formula, symmetry, theory, bulk modulus B [GPa]
HfSn2S3Se3, R3, MACE-MPA-0+D3(BJ) (machine-learned potential), 31
Sr2AuP, Fm-3m, r²SCAN, 49